Calculated properties

Task: estimate the PET-OMAD-S (machine-learned potential) result for V2Rh3 (space group Immm) (at 12 gigapascals).
Answer: volume 13 Å³ per atom

Q: What does PET-MAD-S 1.6 (machine-learned potential) give for Sr2RuN2 (space group I4/mmm)?
A: The bulk modulus is 67 GPa.

Task: estimate the r2SCAN result for stannite Cu2CdSiTe4 (space group I-42m) ((110) biaxial strain, ε = +3%) (remark: without LO-TO splitting).
Answer: highest zone-center phonon frequency 334 cm⁻¹

Q: What does PET-OMat-S (machine-learned potential) give for MgPb2SnS4 (space group P2/m) (ε_[100] = -1.2%, uniaxial)?
A: The energy relative to the unstrained cell is 0.683 meV/atom and the uniaxial stress, positive in tension is -0.722 GPa.

Task: estimate the HSE06 result for Sn7Pb (space group P-43m).
Answer: formation energy 0.0 eV per atom

Q: What does LDA give for rubidium ozonide (space group P2_1) (remark: without LO-TO splitting)?
A: The highest zone-center phonon frequency is 1074 cm⁻¹.

Task: estimate the HSE06 result for MoPd3 (space group P6_3/mmc).
Answer: density of states within about 0.2 eV of the Fermi level 0.648 states/eV per atom

Task: estimate the optB86b-vdW result for Sc4SnSiO4 (space group Cmmm) (remark: doubtful: it includes the strain energy of another functional's geometry).
Answer: energy of mixing from Sc2SnO2 and Sc2SiO2 in the I4/mmm structure 4.040 meV/atom

Task: estimate the r2SCAN+rVV10 result for Ru5Pt (space group P-6m2).
Answer: density of states within about 0.2 eV of the Fermi level 0.881 states/eV per atom

Q: What does PBEsol give for K2HgSiSe4 (space group I-42m) (+2.4% axial strain along [001] at fixed cross-section)?
A: The energy relative to the unstrained cell is 3.399 meV/atom and the uniaxial stress, positive in tension is 1.694 GPa.

Task: estimate the PET-OMat-S (machine-learned potential) result for MoSnO4 (space group P2_13) (+3% biaxial strain in (001), no Poisson relaxation).
Answer: energy relative to the unstrained cell 1.869 meV/atom and mean in-plane stress, positive in tension 0.482 GPa

Task: estimate the PET-MAD-S 1.6 (machine-learned potential) result for In3Ga2AlN6 (space group P3m1).
Answer: bulk modulus 164 GPa

Task: estimate the PBEsol result for NaBeAs (space group P-6m2) (remark: doubtful).
Answer: mean electronic relative permittivity 7.747 and long-wavelength refractive index (mean over directions) 2.783

Q: What does PBEsol give for SrMgGa2 (space group Fm-3m)?
A: The shear modulus (Hill average) is 12.78 GPa, the Young's modulus (Hill average) is 34.71 GPa, the elastic constant C11 is 66.52 GPa, the elastic constant C12 is 27.62 GPa, the elastic constant C44 is 9.59 GPa and the Poisson's ratio (Hill average) is 0.357.

Task: estimate the PET-OMat-S (machine-learned potential) result for HfRuIrAl (space group F-43m).
Answer: longitudinal speed of sound in a polycrystal 5.145 km/s, transverse speed of sound in a polycrystal 2.858 km/s and elastic Debye temperature 380.3 K

Q: What does PBEsol give for KLiCdO2 (space group P3m1)?
A: The elastic constant C13 is 44.16 GPa, the elastic constant C33 is 118.1 GPa, the elastic constant C44 is 35.10 GPa, the Poisson's ratio (Hill average) is 0.279, the longitudinal speed of sound in a polycrystal is 4.928 km/s and the transverse speed of sound in a polycrystal is 2.728 km/s.

Q: What does r2SCAN+D3(BJ)-ATM give for K2AuCuSe2 (space group C2/m) (remark: without LO-TO splitting)?
A: The highest zone-center phonon frequency is 315 cm⁻¹.

Task: estimate the vdW-DF result for Ag2CO3 (space group P21/m) (+0.75% shear strain between [001] and [010]).
Answer: energy relative to the unstrained cell 0.056 meV/atom and shear stress 0.165 GPa

Measurements on LaNi4Al (P6/mmm) find a formation enthalpy of -58.6 kcal/mol (aluminum solution calorimetry).
Task: estimate the r2SCAN result for LaNi4Al (space group Cmmm).
Answer: formation energy -0.4 eV per atom

Q: What does PBEsol give for Sc2NiAl (space group P4/mmm) (remark: without LO-TO splitting)?
A: The highest zone-center phonon frequency is 284 cm⁻¹.

Q: What does PBEsol give for BeHg4S3Te2 (space group R3m) (remark: without LO-TO splitting)?
A: The highest zone-center phonon frequency is 456 cm⁻¹.

Task: estimate the MACE-MPA-0+D3(BJ) (machine-learned potential) result for SrCaSc2P2O2 (space group Pm) (remark: doubtful: it relaxed to a cell whose proportions differ from the given one's by over 8%).
Answer: formation energy -2.2 eV per atom

Q: What does PBEsol give for HfZr3Pb8 (space group Cm)?
A: The mean distance from Zr to its 12 nearest neighbours is 3.304 Å and the mean distance from Hf to its 12 nearest neighbours is 3.301 Å.

Task: estimate the PBEsol result for TiPdGe (space group F-43m) (+1.5% biaxial strain in the (110) plane).
Answer: energy relative to the unstrained cell 5.636 meV/atom and mean in-plane stress, positive in tension 3.471 GPa

Task: estimate the PBEsol result for Mg4AgPt3Sb4 (space group P-43m).
Answer: volume 21 Å³ per atom

Task: estimate the vdW-DF-C09 result for LaYIrPd (space group F-43m) (remark: doubtful: it includes the strain energy of another functional's geometry).
Answer: formation energy -0.7 eV per atom

In experiments on Co2B (I4/mcm), the saturation moment per atom is 0.507 μB (Al2Cu type, bulk magnetic measurements).
Q: What does TM give for dicobalt boride (space group I4/mcm)?
A: The net magnetic moment is 0.8 μB per atom.

Task: estimate the PET-OMat-S+D3(BJ) (machine-learned potential) result for GeBiTe3 (space group R-3) (remark: without LO-TO splitting).
Answer: highest zone-center phonon frequency 276 cm⁻¹

Task: estimate the rev-vdW-DF2 result for Zr4CoPd (space group P4/mmm) (remark: doubtful: it includes the strain energy of another functional's geometry).
Answer: formation energy -0.3 eV per atom

Task: estimate the r2SCAN result for CaCdZn5Se7 (space group R3m).
Answer: mean electron effective mass 0.14 electron masses

Q: What does PBEsol give for Ti3W (space group Immm)?
A: The calculated band gap is 0.0 eV.

Q: What does MACE-MPA-0 (machine-learned potential) give for AuSeO3 (space group P2_1/m) (remark: doubtful: it relaxed to a cell whose proportions differ from the given one's by over 8%)?
A: The volume is 15 Å³ per atom.